Computed values

Calculations on YOI (#166) ((0001) biaxial strain, ε = -2.4%) with SevenNet-l3i5+D3(BJ) (machine-learned potential) yield an atomic volume of 22.3 Å^3/atom.

Calculations on Ni5Cu3In4 (P3m1) (at 8 GPa) with r2SCAN yield a ΔV/V of -4.799 %.

With HSE06, we obtain for Rb$_{2}$GeBr$_{4}$ (#139) (fixed Cs$_{2}$GeBr$_{4}$ cell) a calculated bandgap energy of 1.87 eV.

With PBEsol, we obtain for Ti$_{3}$AuIn$_{2}$ (#123) ((001) biaxial strain, ε = +1.5%) an electronic density of states near the Fermi level (within about 0.2 eV) of 0.897 states/eV per atom, an E(ε) − E(0) of 3.920 meV per atom and an average in-plane stress (tensile positive) of 2.396 GPa.

Calculations on Pd$_{2}$CuSn (#123) with LDA yield an electronic density of states near the Fermi level (within about 0.2 eV) of 0.391 states/eV per atom and a mean carrier speed at the Fermi energy of 6.797 10⁵ m/s.

Calculations on Lu$_{2}$Pt$_{3}$Pd$_{3}$ (#47) with SevenNet-l3i5 (machine-learned potential) yield an atomic volume of 16.9 Å^3/atom.

With r2SCAN+D3(BJ), we obtain for C$_{4}$HClN$_{2}$S$_{2}$ (#14) (at 1.5 GPa) a maximum first-shell bond length around carbon of 1.442 Å and a ΔV/V of -10.13 %.

Calculations on ReMoP2 (P63/mmc) with HSE06 yield a heat of formation of -0.47 eV atom⁻¹.

With LDA, we obtain for Mn$_{2}$Co$_{4}$AlGe (#123) (uniaxial strain ε = +1.5% along [001]) an electronic density of states near the Fermi level (within about 0.2 eV) of 0.427 states/eV per atom, a spin polarization near E$_{F}$ of 92.65 % and a largest atomic spin magnetic moment of 2.734 μ_B.

Calculations on CePd2Zn3 (P6/mmm) (on the lattice of CeFe2Zn3) with PBEsol+SOC yield an electronic density of states near the Fermi level (within about 0.4 eV) of 1.520 states/eV per atom and a largest atomic spin magnetic moment of 0.029 μ_B.

Calculations on Pb$_{7}$In$_{3}$O$_{2}$ (#65) with r2SCAN yield a mass density of 9.692 g/cm3, a mean NN distance of 2.737 Å, a lattice parameter a of 5.063 Å, a b of 24.42 Å, a unit-cell edge length c of 5.063 Å and a mean distance between the Pb site and its first-shell neighbors of 2.515 Å.

Calculations on Co$_{3}$PdNi$_{2}$ (#38) with PBEsol yield an atomic volume of 11.2 Å^3/atom.